Calculations on NH$_{3}$ on Ir(111) at an initial Cp coverage of 1.9 nm⁻² (1.61 nm² cell) with optB88-vdW//rev-vdW-DF2 (remark: the same calculation in rev-vdW-DF2 missed its lab check on clean surfaces; the layer has a lower arrangement that the search missed) yield an adsorption energy (negative if bound) of -0.95 eV.
With RPBE//rev-vdW-DF2, we obtain for Ru(C6H6)(chd) adsorbed on Al-terminated RuAl(100) precovered with 1.2 chd per nm² (1.61 nm² cell, chd: 1,3-cyclohexadiene) (remark: the same calculation in rev-vdW-DF2 missed its lab check on clean surfaces) an adsorption energy (negative if bound) of 0.32 eV and a change in adsorption energy from the clean surface (positive if weaker) of 0.11 eV.
With r2SCAN+rVV10, we obtain for adsorbed NF$_{3}$ on clean GaN(10$\bar{1}$0) (coverage 1.01 per nm², intact) (remark: not checked against measurements; at best metastable, as a reacted form is lower in r2SCAN+rVV10) an adsorption energy (negative if bound) of -0.41 eV.
With optB88-vdW//rev-vdW-DF2, we obtain for F-precovered Rh(111) (9.9 F per nm²) with adsorbed HF (1.01 nm² cell) (remark: the same calculation in rev-vdW-DF2 missed its lab check on clean surfaces; an adsorbed state may be short-lived) an adsorption energy (negative if bound) of -0.76 eV.
Calculations on CHF$_{3}$ on freestanding 1L-WS$_{2}$ (coverage 0.72 per nm², intact) with ωB97M-V//r2SCAN+rVV10 (remark: not checked against measurements) yield an adsorption energy (negative if bound) of -0.21 eV.
With HSE06-D3//r2SCAN+rVV10, we obtain for EtSH adsorbed on Si(111), with one OH on each top Si atom (coverage 0.87 per nm², intact) (remark: not checked against measurements; an idealized termination) an adsorption energy (negative if bound) of -0.58 eV.
Calculations on Mo(N(CH$_{3}$)$_{2}$)4* on Mo(321) with a preadsorbed O coverage of 10.8 nm⁻² (1.67 nm² cell) with rev-vdW-DF2 (remark: this method missed its lab check on clean surfaces; the layer rearranges into a higher form than its reference, and a lower one may exist) yield an adsorption energy (negative if bound) of -3.23 eV.
With r2SCAN+rVV10//rev-vdW-DF2, we obtain for SiH$_{2}$I$_{2}$ on the Si-terminated (112) surface of tetragonal WSi$_{2}$ bearing 4.8 CH$_{3}$ species per nm² (1.24 nm² cell) (remark: the same calculation in rev-vdW-DF2 missed its lab check on clean surfaces) an adsorption energy (negative if bound) of -0.36 eV and a change in adsorption energy from the clean surface (positive if weaker) of 0.30 eV.
With rev-vdW-DF2, we obtain for N$_{2}$O adsorbed on Ru(0001) already carrying 2.0 CH$_{2}$CHCHCH$_{2}$ adsorbates per square nanometre (1.02 nm² cell) (remark: this method missed its lab check on clean surfaces) an adsorption energy (negative if bound) of -1.47 eV.
With ωB97M-V//r2SCAN+rVV10, we obtain for ZnEt2 adsorbed on hydroxylated α-Al2O3(0001), with 5.1 terminal OH and 5.1 bridging OH per nm² (coverage 0.73 per nm², intact) (remark: not checked against measurements) an adsorption energy (negative if bound) of -0.73 eV.
Calculations on Hf(OiPr)4 adsorbed on Si0.5Ge0.5(100)-(2×1), with one H on each dimer atom (coverage 0.41 per nm², intact) with RPBE-D3//r2SCAN+rVV10 (remark: not checked against measurements; one random arrangement of the alloy; counts from the monomer, though the vapour can be largely dimers; at best metastable, as a reacted form is lower in r2SCAN+rVV10) yield an adsorption energy (negative if bound) of -0.79 eV.
Calculations on Ru(EtCp)2 adsorbed on bare wurtzite ZnO(10-10) (coverage 0.54 per nm², intact) with r2SCAN+rVV10 (remark: not checked against measurements) yield an adsorption energy (negative if bound) of -1.47 eV.
With r2SCAN+rVV10//rev-vdW-DF2, we obtain for SiH$_{2}$Cl$_{2}$ on Si-terminated Mo$_{3}$Si(110) with 3.0 preadsorbed CO per nm² (1.35 nm² cell) (remark: the same calculation in rev-vdW-DF2 missed its lab check on clean surfaces; an adsorbed state may be short-lived; it may split as it lands) an adsorption energy (negative if bound) of -1.56 eV and a change in adsorption energy from the clean surface (positive if weaker) of 0.11 eV.
With r2SCAN+rVV10, we obtain for N$_{2}$H$_{4}$ adsorbed on aminated monoclinic HfO$_{2}$ (001) with surface densities of 3.8 bridging NH$_{2}$ and 3.8 bridging OH per nm² (coverage 0.95 per nm², intact) (remark: not checked against measurements; the surface is metastable, as it has a lower form) an adsorption energy (negative if bound) of -1.20 eV.
Calculations on Ni(CO)4 adsorbed on Al/Ni-terminated NiAl(110) precovered with 4.3 C2H5 per nm² (0.94 nm² cell) with r2SCAN+rVV10//rev-vdW-DF2 (remark: the same calculation in rev-vdW-DF2 missed its lab check on clean surfaces; the layer rearranges into a higher form than its reference, and a lower one may exist) yield an adsorption energy (negative if bound) of -1.95 eV and a change in adsorption energy from the clean surface (positive if weaker) of 0.17 eV.
Calculations on GaMe3 adsorbed on Ge(100)-(2×1), with one SH and one H on each dimer, and every SH on the same side of the row (coverage 0.78 per nm², intact) with r2SCAN+rVV10 (remark: not checked against measurements; at best metastable, as a reacted form is lower in r2SCAN+rVV10) yield an adsorption energy (negative if bound) of -0.64 eV.
With RPBE-D3//r2SCAN+rVV10, we obtain for SiH3(NMe2) adsorbed on GaAs(100)-(2×2), ending in As-S pairs (coverage 0.78 per nm², intact) (remark: not checked against measurements) an adsorption energy (negative if bound) of -0.50 eV.
With r2SCAN+rVV10, we obtain for CH3COOH* on bare GaSb(110) (coverage 0.63 per nm², intact) (remark: this method missed its lab check) an adsorption energy (negative if bound) of -0.98 eV.
With optB88-vdW//rev-vdW-DF2, we obtain for adsorbed CH$_{2}$NH on Al-terminated Ni$_{2}$Al$_{3}$(10$\bar{1}$1) (remark: the same calculation in rev-vdW-DF2 missed its lab check) an adsorption energy (negative if bound) of -2.68 eV and a formation energy (against CH4(g), NH3(g) and H2(g)) of -0.33 eV.
Calculations on the Al(N(CH$_{3}$)$_{2}$)2I adsorbate on the Al-terminated ZrAl$_{3}$(110) surface (D0₂₃ structure) with optB88-vdW//rev-vdW-DF2 (remark: the same calculation in rev-vdW-DF2 missed its lab check; some starts fell apart, so it may be short-lived) yield an adsorption energy (negative if bound) of -3.11 eV and a formation energy (against Al(s), CH4(g), NH3(g), HI(g) and H2(g)) of -1.12 eV.
Calculations on SiH4 adsorbed on Si-terminated CoSi2(111) precovered with 4.0 (Cp) per nm² (1.49 nm² cell) with optB88-vdW//rev-vdW-DF2 (remark: the same calculation in rev-vdW-DF2 missed its lab check on clean surfaces; the layer has a lower arrangement that the search missed) yield an adsorption energy (negative if bound) of -0.35 eV.
Calculations on Al(CH$_{3}$)$_{2}$Cl adsorbed on the Al/Rh-terminated (110) surface of RhAl precovered with Al at 15.8 nm⁻² (1.01 nm² cell) with rev-vdW-DF2 (remark: this method missed its lab check on clean surfaces) yield an adsorption energy (negative if bound) of -1.32 eV and a change in adsorption energy from the clean surface (positive if weaker) of 0.30 eV.
With optB88-vdW//rev-vdW-DF2, we obtain for SiH$_{3}$Cl adsorbed on an IrSi(011) slab (axes b < a < c), Si-terminated and precovered with 5.1 F per nm² (1.57 nm² cell) (remark: the same calculation in rev-vdW-DF2 missed its lab check on clean surfaces; it may split as it lands) an adsorption energy (negative if bound) of -0.68 eV.
With optB88-vdW//rev-vdW-DF2, we obtain for Cl adsorbed at the Ni termination of δ-Ni$_{2}$Si(100) (b < a < c axis convention) in the presence of 2.9 pre-adsorbed CH$_{2}$CHCH$_{2}$ per nm² (1.05 nm² cell) (remark: the same calculation in rev-vdW-DF2 missed its lab check on clean surfaces) an adsorption energy (negative if bound) of -3.29 eV and a change in adsorption energy from the clean surface (positive if weaker) of 0.21 eV.
With rev-vdW-DF2//r2SCAN+rVV10, we obtain for ZnEt2 adsorbed on amorphous Ta2O5 with 4.7 OH per nm² (coverage 0.79 per nm², intact) (remark: not checked against measurements; one small patch, and a learned potential made the glass; the surface is metastable, as it has a lower form) an adsorption energy (negative if bound) of -0.69 eV.
With RPBE//rev-vdW-DF2, we obtain for SiH$_{3}$CH$_{3}$ adsorbed on the Ni/Si-terminated (111) surface of NiSi precovered with 0.6 iPr-dad per nm² (1.54 nm² cell, iPr-dad: 1,4-diisopropyl-1,4-diazabutadiene) (remark: the same calculation in rev-vdW-DF2 missed its lab check on clean surfaces; an adsorbed state may be short-lived) an adsorption energy (negative if bound) of 0.17 eV.
With r2SCAN+rVV10, we obtain for SiH2(NHtBu)2 adsorbed on α-cristobalite SiO2(101) with 4.9 F per nm² (coverage 0.61 per nm², intact) (remark: not checked against measurements) an adsorption energy (negative if bound) of -0.61 eV.
With RPBE-D3//r2SCAN+rVV10, we obtain for CF$_{2}$/AlN(10$\bar{1}$0) with Al–F capping on every top Al and N–H capping on every top N (coverage 1.08 per nm², intact) (remark: not checked against measurements; at best metastable, as a reacted form is lower in r2SCAN+rVV10) an adsorption energy (negative if bound) of -0.31 eV.
With ωB97M-V//r2SCAN+rVV10, we obtain for F2 adsorbed on fluorinated bixbyite In2O3(111), with 3.4 bridging F per nm² (coverage 0.56 per nm², intact) (remark: not checked against measurements; at best metastable, as a reacted form is lower in r2SCAN+rVV10) an adsorption energy (negative if bound) of 0.38 eV.
With RPBE//rev-vdW-DF2, we obtain for atomic Cl adsorbed on Si-terminated PtSi(011) (axes b < a < c) precovered with 15.8 Si per nm² (1.58 nm² cell) (remark: the same calculation in rev-vdW-DF2 missed its lab check on clean surfaces; the surface itself rearranges; the layer rearranges into a lower form than its reference; the search may have missed a lower arrangement of the layer) an adsorption energy (negative if bound) of -3.40 eV and a change in adsorption energy from the clean surface (positive if weaker) of 0.08 eV.
With RPBE//rev-vdW-DF2, we obtain for O$_{2}$(ads) on the mixed Si–Ti termination of C54-TiSi$_{2}$(131) (unit cell edges a < b < c) (remark: the same calculation in rev-vdW-DF2 missed its lab check; some starts fell apart, so it may be short-lived) an adsorption energy (negative if bound) of -2.50 eV and a formation energy (against H2O(g) and H2(g)) of 2.22 eV.
Calculations on CH$_{3}$CHCH$_{2}$ on the mixed silicon/titanium-terminated Ti$_{5}$Si$_{3}$ (0001) surface with RPBE//rev-vdW-DF2 (remark: the same calculation in rev-vdW-DF2 missed its lab check; the program warned about an electronic state) yield an adsorption energy (negative if bound) of -0.86 eV and a formation energy (against CH4(g) and H2(g)) of 2.17 eV.